First-principles data

Formula & Symmetry & Theory & Magnetic anisotropy constant K [MJ/m³] & E_MAE [meV per magnetic atom] \\
\hline
Sc3MnNi2 & P4/mmm & r²SCAN + spin-orbit coupling & 0.0090 & 0.0056 \\